Cu2ZnSnSe3Te (space group Cm), -2.4% biaxial strain in the (001) plane
functional: PET-MAD-S 1.6 (machine-learned potential)
energy relative to the unstrained cell: 5.974 meV/atom
mean in-plane stress, positive in tension: -1.677 GPa